Compound	Symmetry	System	Method	Result
WSnNaRb₄O₃F₉	R3m	-	HSE06	calculated direct gap E_g^dir 5.07 eV; calculated band gap with SOC 5.07 eV
CuCaSrO₂I₂	Cmcm	-	r2SCAN+U+rVV10	average volume per atom 22 Å^3/atom
Mn₁₅TlS₁₅Cl	R3m	-	HSE06	formation energy from the elements -1.1 eV per atom
ZnMg₃O₄	Pm3̄m	-	r²SCAN	calculated energy band gap 3.0 eV
Ga2GeSiTe2	R3m	-	r2SCAN+rVV10	shear modulus G 24 GPa; elastic modulus 58 GPa
Ge₇Si	P4̄3m	start: r²SCAN	GW (G0W0 from r2SCAN)	calculated energy band gap 0.9 eV
Ag₂Te₃O₈	P1̄	-	r²SCAN	average volume per atom 15 Å^3/atom
TiDy₁₂Si₁₁O₄₁	Cm	-	r²SCAN	incompressibility 147 GPa
ZnCdPBr	Pna2₁	-	HSE06	calculated energy band gap 2.4 eV
PbPt₈	P3̄1m	-	r²SCAN	average volume per atom 16 Å^3/atom
Al₃NiHf₂	R3̄m	-	GGA-PBEsol	formation energy from the elements -0.5 eV per atom
Ni2Ge	P63/mmc	(10-13) surface, no spin	r²SCAN	surface formation energy 1.6 J/m2